Calculated properties

At the r²SCAN+U level, ZnNiFe$_4$O$_8$ (zinc nickel iron oxide) (R3m, rhombohedral) shows an in-plane (ab) hole effective mass of 7.1 m₀ and a hole effective mass along the c axis of 1.9 m₀.